Relaxed structures from a DFT study of hexafluoroacetylacetone (enol) adsorbed on hydroxylated bixbyite In2O3(111), with 3.4 bridging OH per nm²

They can include metastable forms and reference structures, such as a clean host or a free molecule. Learned potentials proposed many of the starting structures, and made any amorphous part.

A slab (C5F6H14In48O80), relaxed in r2SCAN+rVV10 with the first 49 atoms held:
153
Lattice="14.3236 0 0 -7.1618 12.4046 0 0 0 32" pbc="T T F"
H 4.276 0.312 5.001
H 11.913 3.546 5
H 5.291 8.563 5
H 0.086 6.326 5.257
H -1.729 9.163 5.256
H 1.632 9.319 5.257
O 4.125 0.157 5.938
O 12.12 3.493 5.937
O 5.232 8.755 5.94
O -0.043 6.332 6.211
O 1.694 9.202 6.211
O -1.659 9.272 6.21
O 3.449 5.996 6.622
O -3.696 6.417 6.621
O 0.241 12.394 6.621
O 8.838 3.029 6.812
O 5.363 3.233 6.812
O 7.277 6.14 6.812
O 10.528 0.131 6.859
O 2.008 3.218 6.858
O 8.942 9.053 6.859
In -1.904 5.331 7.169
In 3.492 8.091 7.17
In -1.595 11.385 7.169
In 3.666 1.933 7.328
In 7.031 1.986 7.265
In 10.812 2.209 7.328
In 9.084 5.096 7.264
In 5.364 5.319 7.264
In 7 8.26 7.328
In -0.003 8.269 7.389
In 1.7 5.216 7.525
In -3.497 8.32 7.525
In 1.79 11.269 7.525
In 0.347 2.245 7.673
In -5.394 10.978 7.673
In 5.04 11.583 7.672
O 1.87 0.644 7.817
O 12.826 1.298 7.816
O 6.782 10.46 7.818
O -0.257 4.351 8.133
O 3.517 10.007 8.134
O -3.268 10.448 8.133
O 5.279 0.783 8.196
O 11.002 4.181 8.196
O 5.197 7.437 8.195
O -1.653 7.294 8.305
O 1.667 7.327 8.305
O -0.021 10.185 8.306
O 7.306 2.239 9.329
O 5.442 4.94 9.325
O 8.707 5.201 9.317
O 10.553 1.841 9.515
O 3.483 2.333 9.532
O 7.452 8.217 9.512
O 1.946 4.889 9.688
O -3.897 8.283 9.693
O 1.942 11.651 9.69
O 0.297 2.021 9.838
O 5.251 11.643 9.849
O -5.542 11.131 9.853
In 2.057 0.868 10.149
In 12.543 1.344 10.146
In 5.414 1.286 10.213
In 10.503 4.038 10.199
In 5.559 7.067 10.203
In 6.883 10.18 10.16
In 0.01 4.14 10.305
In -3.564 10.323 10.319
In 3.552 10.319 10.332
In 8.763 1.208 10.449
In 7.155 4.135 10.362
In 8.9 6.98 10.441
In 3.812 4.222 10.466
In 1.784 6.948 10.475
In -2.061 7.365 10.451
In 0.261 10.507 10.471
O -0.288 6.241 10.763
O 1.856 9.043 10.831
O -1.598 9.526 10.801
O -1.925 3.379 10.928
O 5.193 9.033 10.936
O -3.256 12.371 10.98
O 10.82 5.913 11.107
O 3.764 6.422 11.133
O 6.863 0.075 11.196
O 5.596 3.047 11.372
O 8.883 3.33 11.366
O 6.998 6.034 11.364
O 12.68 0.943 12.287
O 1.617 0.982 12.28
O 7.205 10.464 12.288
O 9.218 0.86 12.431
O 9.036 7.498 12.429
O 0.276 3.94 12.481
O 3.33 4.07 12.468
O 3.596 10.642 12.49
O -3.808 10.205 12.552
O -1.896 7.55 12.747
O 1.477 6.996 12.792
O 0.33 10.313 12.802
In -0.342 6.015 12.954
In -1.745 9.596 12.979
In -1.674 3.063 13.091
In 2.051 9.107 13.081
In 5.34 9.392 13.1
In -3.794 12.337 13.09
In 7.158 12.385 13.197
In 7.493 0.062 13.341
In 3.498 6.059 13.334
In 10.642 6.325 13.309
In 10.943 0.187 13.416
In 9.011 2.979 13.439
In 5.242 3.159 13.442
In 7.274 6.281 13.436
In 1.895 2.936 13.465
In 8.735 9.276 13.456
O -2.014 5.04 13.749
O 3.774 8.132 13.78
O 7.097 2.126 13.86
O 8.956 5.06 13.884
O 5.479 5.221 13.873
O 3.681 1.801 13.98
O 10.927 2.292 14.017
O 6.897 8.283 14.019
O -1.851 11.667 14.022
O 0.053 1.928 14.395
O -5.525 11.397 14.366
O 5.529 11.42 14.371
O 2.27 4.736 14.689
O -4.235 8.067 14.741
O 2.284 11.914 14.736
H -0.085 1.94 15.348
C -1.431 11.209 15.299
H 5.545 11.31 15.328
H -5.411 11.527 15.313
O 0.794 9.24 15.416
C -1.545 9.711 15.425
F 0.11 6.593 15.462
H 0.504 10.861 15.466
O -0.112 11.657 15.473
H 2.069 4.918 15.61
H 9.767 7.789 15.604
C -0.414 8.92 15.615
H 2.238 12.323 15.605
H -2.513 9.308 15.701
F -1.881 7.085 16.178
C -0.617 7.504 16.174
F -3.555 11.663 16.299
F 5.102 0.831 16.385
C -2.225 11.921 16.415
F -0.156 7.449 17.429
F -1.848 11.476 17.62

A slab (C5F6H14In48O80), relaxed in r2SCAN+rVV10 with the first 49 atoms held:
153
Lattice="14.3236 0 0 -7.1618 12.4046 0 0 0 32" pbc="T T F"
H 4.276 0.312 5.001
H 11.913 3.546 5
H 5.291 8.563 5
H 0.086 6.326 5.257
H -1.729 9.163 5.256
H 1.632 9.319 5.257
O 4.125 0.157 5.938
O 12.12 3.493 5.937
O 5.232 8.755 5.94
O -0.043 6.332 6.211
O 1.694 9.202 6.211
O -1.659 9.272 6.21
O 3.449 5.996 6.622
O -3.696 6.417 6.621
O 0.241 12.394 6.621
O 8.838 3.029 6.812
O 5.363 3.233 6.812
O 7.277 6.14 6.812
O 10.528 0.131 6.859
O 2.008 3.218 6.858
O 8.942 9.053 6.859
In -1.904 5.331 7.169
In 3.492 8.091 7.17
In -1.595 11.385 7.169
In 3.666 1.933 7.328
In 7.031 1.986 7.265
In 10.812 2.209 7.328
In 9.084 5.096 7.264
In 5.364 5.319 7.264
In 7 8.26 7.328
In -0.003 8.269 7.389
In 1.7 5.216 7.525
In -3.497 8.32 7.525
In 1.79 11.269 7.525
In 0.347 2.245 7.673
In -5.394 10.978 7.673
In 5.04 11.583 7.672
O 1.87 0.644 7.817
O 12.826 1.298 7.816
O 6.782 10.46 7.818
O -0.257 4.351 8.133
O 3.517 10.007 8.134
O -3.268 10.448 8.133
O 5.279 0.783 8.196
O 11.002 4.181 8.196
O 5.197 7.437 8.195
O -1.653 7.294 8.305
O 1.667 7.327 8.305
O -0.021 10.185 8.306
O 7.321 2.241 9.319
O 5.466 4.954 9.326
O 8.734 5.248 9.337
O 10.556 1.841 9.521
O 3.487 2.351 9.514
O 7.448 8.214 9.554
O 1.957 4.881 9.68
O -3.915 8.282 9.709
O 1.952 11.644 9.685
O 0.289 2.024 9.837
O -5.571 11.142 9.863
O 5.275 11.636 9.856
In 2.062 0.884 10.158
In 5.426 1.287 10.202
In 12.537 1.349 10.163
In 10.499 4.07 10.21
In 5.573 7.075 10.204
In 6.897 10.177 10.204
In 0.008 4.133 10.3
In 7.179 4.132 10.335
In -3.569 10.344 10.305
In 3.564 10.339 10.303
In 1.794 6.921 10.449
In 8.766 1.195 10.459
In 3.83 4.219 10.455
In 8.902 7.019 10.547
In -2.044 7.401 10.454
In 0.252 10.489 10.461
O -0.284 6.23 10.739
O 1.885 9.027 10.764
O -1.613 9.545 10.777
O -1.941 3.402 10.947
O -3.258 12.398 10.931
O 5.194 9.044 10.966
O 6.884 0.055 11.136
O 3.784 6.424 11.125
O 10.79 5.969 11.169
O 5.614 3.049 11.362
O 8.888 3.317 11.361
O 7.019 6.029 11.373
O 12.684 0.931 12.285
O 1.656 0.991 12.28
O 7.198 10.361 12.434
O 9.143 0.837 12.46
O 0.284 3.928 12.466
O 3.334 4.074 12.452
O -3.872 10.221 12.453
O 3.572 10.684 12.472
O 8.911 7.514 12.649
O -1.792 7.586 12.7
O 1.508 6.961 12.768
O 0.339 10.188 12.809
In -0.311 6.003 12.929
In 2.068 9.082 12.943
In -1.81 9.643 12.997
In -1.666 3.043 13.106
In 5.281 9.479 13.102
In -3.64 12.369 13.096
In -7.129 12.395 13.198
In 3.518 6.05 13.318
In -3.606 6.356 13.341
In 0.17 12.387 13.331
In 8.998 2.897 13.433
In 5.246 3.132 13.437
In 7.341 6.1 13.431
In 10.85 0.18 13.465
In 1.905 2.933 13.456
In 8.895 9.382 13.611
O 3.749 8.156 13.733
O -1.963 5.048 13.774
O 9.067 4.981 13.845
O -1.782 11.596 13.776
O 7.069 2.103 13.878
O 5.488 5.178 13.895
O 3.687 1.847 14.036
O 10.929 2.249 14.034
O 6.505 7.989 14.215
O 0.048 1.944 14.388
O 5.48 11.52 14.35
O -5.373 11.56 14.362
O -3.645 8.3 14.535
O 2.189 4.798 14.676
O 1.935 11.895 14.683
H -0.091 1.947 15.342
H 5.563 11.325 15.29
H -5.375 11.621 15.323
H -3.619 8.213 15.497
C 6.975 8.188 15.525
O 7.859 9.254 15.546
H 2.326 4.793 15.627
H 1.871 12.003 15.636
H 7.008 5.985 15.974
C 7.589 6.899 16.037
F 5.039 9.548 16.074
C 5.78 8.484 16.474
F 10.605 5.51 16.595
F 4.945 7.444 16.558
H 8.9 8.741 16.6
C 8.734 6.908 16.741
F 8.689 4.552 16.962
O 9.422 7.999 17.065
C 9.414 5.645 17.213
F 6.217 8.767 17.709
F 9.655 5.689 18.532

A slab (C5F6H14In48O80), relaxed in r2SCAN+rVV10 with the first 49 atoms held:
153
Lattice="14.3236 0 0 -7.1618 12.4046 0 0 0 32" pbc="T T F"
H 4.276 0.312 5.001
H 11.913 3.546 5
H 5.291 8.563 5
H 0.086 6.326 5.257
H -1.729 9.163 5.256
H 1.632 9.319 5.257
O 4.125 0.157 5.938
O 12.12 3.493 5.937
O 5.232 8.755 5.94
O -0.043 6.332 6.211
O 1.694 9.202 6.211
O -1.659 9.272 6.21
O 3.449 5.996 6.622
O -3.696 6.417 6.621
O 0.241 12.394 6.621
O 8.838 3.029 6.812
O 5.363 3.233 6.812
O 7.277 6.14 6.812
O 10.528 0.131 6.859
O 2.008 3.218 6.858
O 8.942 9.053 6.859
In -1.904 5.331 7.169
In 3.492 8.091 7.17
In -1.595 11.385 7.169
In 3.666 1.933 7.328
In 7.031 1.986 7.265
In 10.812 2.209 7.328
In 9.084 5.096 7.264
In 5.364 5.319 7.264
In 7 8.26 7.328
In -0.003 8.269 7.389
In 1.7 5.216 7.525
In -3.497 8.32 7.525
In 1.79 11.269 7.525
In 0.347 2.245 7.673
In -5.394 10.978 7.673
In 5.04 11.583 7.672
O 1.87 0.644 7.817
O 12.826 1.298 7.816
O 6.782 10.46 7.818
O -0.257 4.351 8.133
O 3.517 10.007 8.134
O -3.268 10.448 8.133
O 5.279 0.783 8.196
O 11.002 4.181 8.196
O 5.197 7.437 8.195
O -1.653 7.294 8.305
O 1.667 7.327 8.305
O -0.021 10.185 8.306
O 7.314 2.269 9.321
O 5.463 4.962 9.337
O 8.72 5.233 9.334
O 10.54 1.837 9.519
O 3.48 2.351 9.525
O 7.461 8.215 9.551
O 1.948 4.888 9.685
O -3.907 8.278 9.718
O 1.957 11.643 9.681
O 0.289 2.017 9.841
O -5.56 11.128 9.848
O 5.251 11.65 9.839
In 6.871 10.193 10.143
In 2.052 0.87 10.159
In 5.408 1.291 10.205
In 12.533 1.343 10.155
In 10.488 4.019 10.187
In 5.574 7.077 10.205
In 0.002 4.139 10.303
In -3.572 10.33 10.336
In 3.557 10.336 10.307
In 8.745 1.192 10.448
In 7.169 4.146 10.367
In 3.823 4.225 10.464
In 1.791 6.931 10.454
In 8.915 6.998 10.528
In -2.042 7.407 10.467
In 0.254 10.489 10.461
O -0.295 6.245 10.769
O 1.883 9.03 10.774
O -1.61 9.53 10.81
O -1.938 3.378 10.932
O 5.18 9.044 10.93
O -3.282 12.383 10.926
O 6.888 0.066 11.086
O 10.83 5.907 11.089
O 3.78 6.428 11.129
O 5.601 3.055 11.376
O 8.885 3.343 11.389
O 7.044 6.07 11.39
O 12.637 0.926 12.298
O 1.639 0.977 12.305
O 7.141 10.511 12.279
O 9.123 0.848 12.453
O 0.285 3.927 12.454
O 3.329 4.083 12.468
O -3.898 10.187 12.538
O 3.588 10.671 12.48
O 9.135 7.464 12.634
O 1.5 6.983 12.757
O -1.895 7.57 12.797
O 0.363 10.222 12.789
In -0.311 6.017 12.958
In 2.078 9.097 12.969
In -1.739 9.687 13.037
In -1.671 3.006 13.086
In 5.309 9.427 13.086
In -3.689 12.37 13.094
In 14.307 0.015 13.214
In 10.739 6.174 13.218
In 7.317 0.025 13.306
In 3.482 6.066 13.323
In 8.651 9.364 13.387
In 10.819 0.172 13.47
In 1.888 2.944 13.461
In 8.942 2.908 13.454
In 5.218 3.163 13.453
In 7.241 6.279 13.467
O -1.786 11.729 13.611
O -1.943 4.978 13.754
O 3.757 8.153 13.78
O 7.031 2.129 13.89
O 8.886 4.999 13.936
O 5.445 5.241 13.894
O 10.887 2.264 14.025
O 6.877 8.307 13.96
O 3.644 1.86 14.052
O 0.008 1.949 14.395
O -5.559 11.41 14.392
O 5.447 11.458 14.396
O 2.11 4.824 14.66
O 1.911 11.916 14.672
H -3.557 9.259 15.224
O -2.103 9.477 15.201
H -0.144 1.961 15.346
H 9.415 5.94 15.275
F 0.348 8.076 15.342
H 5.509 11.326 15.348
O 10.261 6.453 15.442
O -4.453 8.772 15.39
H -5.502 11.44 15.354
H 2.192 4.852 15.617
H 1.837 11.898 15.63
C -1.81 8.591 16.124
C -4.086 7.661 16.183
C -0.335 8.523 16.447
F 7.97 7.205 16.698
C -2.7 7.792 16.736
F 0.179 9.725 16.738
C 9.154 7.51 17.266
F -0.037 7.689 17.446
H -2.4 7.082 17.49
F 8.998 8.636 17.964
F 9.459 6.525 18.121

A slab (C5F6H14In48O80), relaxed in r2SCAN+rVV10 with the first 49 atoms held:
153
Lattice="14.3236 0 0 -7.1618 12.4046 0 0 0 32" pbc="T T F"
H 4.276 0.312 5.001
H 11.913 3.546 5
H 5.291 8.563 5
H 0.086 6.326 5.257
H -1.729 9.163 5.256
H 1.632 9.319 5.257
O 4.125 0.157 5.938
O 12.12 3.493 5.937
O 5.232 8.755 5.94
O -0.043 6.332 6.211
O 1.694 9.202 6.211
O -1.659 9.272 6.21
O 3.449 5.996 6.622
O -3.696 6.417 6.621
O 0.241 12.394 6.621
O 8.838 3.029 6.812
O 5.363 3.233 6.812
O 7.277 6.14 6.812
O 10.528 0.131 6.859
O 2.008 3.218 6.858
O 8.942 9.053 6.859
In -1.904 5.331 7.169
In 3.492 8.091 7.17
In -1.595 11.385 7.169
In 3.666 1.933 7.328
In 7.031 1.986 7.265
In 10.812 2.209 7.328
In 9.084 5.096 7.264
In 5.364 5.319 7.264
In 7 8.26 7.328
In -0.003 8.269 7.389
In 1.7 5.216 7.525
In -3.497 8.32 7.525
In 1.79 11.269 7.525
In 0.347 2.245 7.673
In -5.394 10.978 7.673
In 5.04 11.583 7.672
O 1.87 0.644 7.817
O 12.826 1.298 7.816
O 6.782 10.46 7.818
O -0.257 4.351 8.133
O 3.517 10.007 8.134
O -3.268 10.448 8.133
O 5.279 0.783 8.196
O 11.002 4.181 8.196
O 5.197 7.437 8.195
O -1.653 7.294 8.305
O 1.667 7.327 8.305
O -0.021 10.185 8.306
O 7.304 2.252 9.325
O 5.439 4.945 9.328
O 8.705 5.208 9.319
O 10.555 1.842 9.513
O 3.479 2.338 9.53
O 7.446 8.219 9.519
O 1.943 4.88 9.688
O -3.9 8.284 9.693
O 1.951 11.648 9.688
O 0.289 2.021 9.841
O 5.261 11.645 9.85
O -5.543 11.128 9.857
In 2.05 0.868 10.15
In 5.407 1.292 10.206
In 12.537 1.343 10.165
In 10.499 4.043 10.2
In 5.555 7.072 10.206
In 6.891 10.183 10.174
In 0 4.138 10.314
In -3.556 10.322 10.327
In 3.569 10.335 10.32
In 8.762 1.21 10.435
In 7.153 4.141 10.365
In 3.811 4.22 10.469
In 1.779 6.928 10.461
In 8.899 6.987 10.45
In -2.059 7.377 10.459
In 0.262 10.495 10.456
O -0.287 6.239 10.771
O 1.889 9.028 10.784
O -1.594 9.53 10.802
O -1.936 3.377 10.943
O 5.193 9.039 10.949
O -3.268 12.379 10.961
O 6.868 0.072 11.147
O 10.815 5.918 11.108
O 3.758 6.423 11.138
O 5.594 3.047 11.374
O 8.88 3.328 11.367
O 6.991 6.038 11.371
O 12.65 0.938 12.312
O 1.611 0.987 12.287
O 7.195 10.479 12.314
O 9.203 0.861 12.421
O 9.023 7.506 12.444
O 0.264 3.941 12.492
O 3.323 4.07 12.473
O 3.605 10.66 12.499
O -3.792 10.199 12.554
O -1.896 7.561 12.729
O 1.472 6.995 12.808
O 0.364 10.275 12.752
In -0.355 6.025 12.972
In 2.083 9.097 12.973
In -1.717 9.607 13.017
In -1.693 3.048 13.108
In 5.357 9.402 13.112
In -3.78 12.343 13.074
In 7.147 12.396 13.224
In 7.442 0.041 13.279
In 3.492 6.058 13.337
In 10.642 6.328 13.303
In 8.988 2.968 13.441
In 5.234 3.159 13.444
In 7.276 6.292 13.444
In 10.87 0.175 13.464
In 1.886 2.935 13.47
In 8.765 9.291 13.483
O -2.026 5.031 13.754
O 3.771 8.144 13.775
O -1.754 11.724 13.8
O 7.077 2.111 13.868
O 8.949 5.052 13.877
O 5.47 5.227 13.882
O 3.674 1.807 14.006
O 6.911 8.297 14.039
O 10.897 2.262 14.055
O 0.038 1.932 14.407
O -5.499 11.406 14.37
O 5.47 11.451 14.41
O 2.199 4.772 14.687
O -4.137 8.065 14.698
O 1.946 11.909 14.682
H -1.935 11.556 14.75
O -0.91 9.218 15.052
H -5.253 11.469 15.303
H -0.086 1.93 15.362
H 5.55 11.328 15.362
H 2.19 4.849 15.645
H -4.271 7.888 15.633
H 1.869 12.085 15.624
F -0.38 6.545 15.75
O -3.079 10.97 15.989
C -1.131 8.747 16.194
F 1.114 8 16.342
C -0.153 7.616 16.555
C -3.037 10.13 16.899
C -2.109 9.093 17.116
F -5.359 10.389 17.291
F -0.247 7.184 17.816
C -4.173 10.284 17.937
H -2.175 8.525 18.031
F -4.012 11.404 18.653
F -4.279 9.259 18.792

A slab (C5F6H14In48O80), relaxed in r2SCAN+rVV10 with the first 49 atoms held:
153
Lattice="14.3236 0 0 -7.1618 12.4046 0 0 0 32" pbc="T T F"
H 4.276 0.312 5.001
H 11.913 3.546 5
H 5.291 8.563 5
H 0.086 6.326 5.257
H -1.729 9.163 5.256
H 1.632 9.319 5.257
O 4.125 0.157 5.938
O 12.12 3.493 5.937
O 5.232 8.755 5.94
O -0.043 6.332 6.211
O 1.694 9.202 6.211
O -1.659 9.272 6.21
O 3.449 5.996 6.622
O -3.696 6.417 6.621
O 0.241 12.394 6.621
O 8.838 3.029 6.812
O 5.363 3.233 6.812
O 7.277 6.14 6.812
O 10.528 0.131 6.859
O 2.008 3.218 6.858
O 8.942 9.053 6.859
In -1.904 5.331 7.169
In 3.492 8.091 7.17
In -1.595 11.385 7.169
In 3.666 1.933 7.328
In 7.031 1.986 7.265
In 10.812 2.209 7.328
In 9.084 5.096 7.264
In 5.364 5.319 7.264
In 7 8.26 7.328
In -0.003 8.269 7.389
In 1.7 5.216 7.525
In -3.497 8.32 7.525
In 1.79 11.269 7.525
In 0.347 2.245 7.673
In -5.394 10.978 7.673
In 5.04 11.583 7.672
O 1.87 0.644 7.817
O 12.826 1.298 7.816
O 6.782 10.46 7.818
O -0.257 4.351 8.133
O 3.517 10.007 8.134
O -3.268 10.448 8.133
O 5.279 0.783 8.196
O 11.002 4.181 8.196
O 5.197 7.437 8.195
O -1.653 7.294 8.305
O 1.667 7.327 8.305
O -0.021 10.185 8.306
O 7.335 2.225 9.336
O 5.464 4.941 9.32
O 8.725 5.182 9.338
O 3.474 2.354 9.513
O 7.454 8.206 9.524
O 10.543 1.827 9.555
O 1.939 4.89 9.683
O -3.906 8.266 9.685
O 1.957 11.647 9.72
O 0.298 2.03 9.838
O -5.561 11.139 9.837
O 5.255 11.647 9.849
In 2.058 0.873 10.147
In 12.551 1.351 10.141
In 5.398 1.306 10.188
In 10.5 4.029 10.208
In 5.574 7.067 10.204
In 6.889 10.181 10.16
In 0.006 4.152 10.308
In -3.583 10.326 10.3
In 3.57 10.324 10.329
In 7.164 4.112 10.365
In 3.818 4.233 10.446
In 8.763 1.177 10.546
In 1.79 6.939 10.462
In 8.907 6.972 10.462
In -2.058 7.383 10.455
In 0.269 10.481 10.473
O -0.285 6.258 10.778
O 1.891 9.033 10.805
O -1.606 9.531 10.763
O -1.924 3.388 10.932
O 5.2 9.043 10.938
O -3.267 12.384 10.93
O 6.86 0.078 11.113
O 10.841 5.911 11.128
O 3.77 6.421 11.104
O 5.584 3.052 11.362
O 8.896 3.254 11.395
O 7.005 6.015 11.373
O 1.642 0.989 12.281
O 12.702 0.954 12.279
O 7.209 10.471 12.292
O 3.318 4.091 12.447
O -3.897 10.176 12.45
O 0.274 3.959 12.481
O 9.031 7.462 12.466
O 3.606 10.668 12.526
O 9.073 0.732 12.661
O 1.498 6.994 12.805
O -1.864 7.615 12.778
O 0.339 10.27 12.791
In -1.79 9.672 12.944
In -0.331 6.048 12.971
In 2.091 9.092 13.02
In -1.665 3.082 13.091
In 5.392 9.399 13.104
In -3.731 12.339 13.08
In -7.124 12.391 13.201
In 7.127 0.08 13.262
In 3.507 6.066 13.316
In -3.659 6.339 13.325
In 10.978 0.204 13.381
In 5.193 3.204 13.435
In 7.288 6.283 13.45
In 1.893 2.942 13.457
In 8.954 2.959 13.477
In 8.767 9.281 13.455
O 3.838 8.12 13.7
O 7.011 2.179 13.835
O -1.992 5.064 13.776
O -1.888 11.596 13.767
O 8.966 5.043 13.897
O 5.47 5.252 13.885
O 3.663 1.839 13.998
O 10.91 2.28 13.976
O 6.943 8.295 14.046
O 5.57 11.436 14.347
O 0.035 1.941 14.387
O -5.456 11.41 14.384
O 2.199 4.763 14.673
O -4.066 8.139 14.68
H -0.092 1.952 15.341
O 1.709 9.584 15.28
H 5.52 11.394 15.307
H -5.337 11.539 15.332
H 2.539 11.12 15.392
O 3.03 11.975 15.435
F -0.175 7.064 15.499
O 0.325 12.092 15.518
H 2.266 4.802 15.631
H -4.172 8.017 15.627
H 9.504 0.18 15.737
C 0.711 9.231 15.962
C -0.49 11.369 16.126
F 5.272 0.886 16.312
F 1.857 7.171 16.275
C 0.659 7.737 16.347
C -0.363 9.997 16.396
F -2.859 11.364 16.569
C -1.718 12.062 16.762
H -1.128 9.518 16.991
F 0.174 7.542 17.58
F -1.531 12.127 18.101

A slab (C5F6H14In48O80), relaxed in r2SCAN+rVV10 with the first 49 atoms held:
153
Lattice="14.3236 0 0 -7.1618 12.4046 0 0 0 32" pbc="T T F"
H 4.276 0.312 5.001
H 11.913 3.546 5
H 5.291 8.563 5
H 0.086 6.326 5.257
H -1.729 9.163 5.256
H 1.632 9.319 5.257
O 4.125 0.157 5.938
O 12.12 3.493 5.937
O 5.232 8.755 5.94
O -0.043 6.332 6.211
O 1.694 9.202 6.211
O -1.659 9.272 6.21
O 3.449 5.996 6.622
O -3.696 6.417 6.621
O 0.241 12.394 6.621
O 8.838 3.029 6.812
O 5.363 3.233 6.812
O 7.277 6.14 6.812
O 10.528 0.131 6.859
O 2.008 3.218 6.858
O 8.942 9.053 6.859
In -1.904 5.331 7.169
In 3.492 8.091 7.17
In -1.595 11.385 7.169
In 3.666 1.933 7.328
In 7.031 1.986 7.265
In 10.812 2.209 7.328
In 9.084 5.096 7.264
In 5.364 5.319 7.264
In 7 8.26 7.328
In -0.003 8.269 7.389
In 1.7 5.216 7.525
In -3.497 8.32 7.525
In 1.79 11.269 7.525
In 0.347 2.245 7.673
In -5.394 10.978 7.673
In 5.04 11.583 7.672
O 1.87 0.644 7.817
O 12.826 1.298 7.816
O 6.782 10.46 7.818
O -0.257 4.351 8.133
O 3.517 10.007 8.134
O -3.268 10.448 8.133
O 5.279 0.783 8.196
O 11.002 4.181 8.196
O 5.197 7.437 8.195
O -1.653 7.294 8.305
O 1.667 7.327 8.305
O -0.021 10.185 8.306
O 7.335 2.228 9.334
O 5.465 4.941 9.32
O 8.726 5.184 9.338
O 3.474 2.354 9.514
O 7.454 8.207 9.524
O 10.544 1.828 9.553
O 1.939 4.89 9.684
O -3.907 8.266 9.685
O 1.958 11.646 9.719
O 0.298 2.03 9.839
O -5.561 11.14 9.838
O 5.253 11.648 9.851
In 2.057 0.873 10.149
In 12.552 1.352 10.139
In 5.397 1.307 10.188
In 10.501 4.031 10.207
In 5.574 7.067 10.204
In 6.889 10.183 10.161
In 0.005 4.152 10.309
In -3.583 10.326 10.301
In 3.568 10.319 10.327
In 7.165 4.114 10.364
In 3.818 4.234 10.445
In 8.763 1.177 10.538
In 1.79 6.94 10.465
In 8.907 6.973 10.463
In -2.057 7.384 10.455
In 0.271 10.478 10.474
O -0.287 6.257 10.778
O 1.892 9.031 10.808
O -1.608 9.531 10.762
O -1.925 3.387 10.935
O 5.201 9.043 10.938
O -3.267 12.385 10.931
O 6.861 0.081 11.108
O 10.841 5.912 11.13
O 3.772 6.418 11.102
O 5.586 3.052 11.362
O 8.897 3.256 11.392
O 7.006 6.016 11.374
O 1.641 0.987 12.284
O 12.702 0.958 12.281
O 7.207 10.473 12.295
O 3.319 4.088 12.446
O 0.273 3.957 12.483
O 9.033 7.463 12.467
O -3.896 10.178 12.453
O 3.601 10.664 12.523
O 9.079 0.737 12.652
O 1.5 6.991 12.802
O -1.862 7.617 12.781
O 0.338 10.273 12.777
In -1.788 9.675 12.943
In -0.329 6.049 12.972
In 2.088 9.093 13.035
In -1.666 3.084 13.094
In 5.391 9.396 13.105
In -3.728 12.339 13.082
In -7.124 12.39 13.206
In 7.13 0.079 13.256
In 3.508 6.064 13.314
In -3.657 6.341 13.326
In 10.978 0.194 13.357
In 5.194 3.202 13.435
In 1.894 2.941 13.457
In 8.953 2.96 13.47
In 7.288 6.283 13.451
In 8.767 9.282 13.457
O 3.843 8.115 13.691
O 7.014 2.176 13.834
O -1.992 5.065 13.777
O -1.884 11.598 13.769
O 8.967 5.042 13.896
O 5.473 5.249 13.884
O 3.664 1.839 14.001
O 10.91 2.283 13.995
O 6.946 8.295 14.047
O 5.557 11.434 14.345
O 0.034 1.939 14.391
O -5.458 11.41 14.389
O 2.202 4.762 14.672
O -4.063 8.142 14.68
O 1.659 9.474 15.247
H -0.083 1.948 15.347
H 5.486 11.372 15.303
H -5.343 11.538 15.337
F -0.186 6.985 15.534
O 0.432 12.016 15.477
O 3.073 12.311 15.51
H 2.259 4.808 15.63
H -4.162 8.023 15.629
H 2.145 11.974 15.56
H 10.186 0.841 15.761
C 0.694 9.159 15.97
C -0.415 11.335 16.114
F 5.425 0.913 16.228
F 1.813 7.103 16.389
C 0.615 7.677 16.399
C -0.346 9.978 16.421
F -2.771 11.444 16.597
C -1.602 12.105 16.732
H -1.115 9.55 17.047
F 0.081 7.514 17.616
F -1.384 12.23 18.063
